Simulation summary

Within ωB97X-D3(BJ), an intermediate of the gas-phase silylation WH2Cp2 + SiH4 → WH2(SiH3)Cp + CpH (spin singlet, W-C retained and W-Si formed, other reacting bonds absent) is found to have a bond order (Mayer) of the longer extra hydrogen–silicon bond joining the two reactants of 0.14 and a sum of Hirshfeld atomic charges Σq over the fragment from reactant 1 of 0.21 e.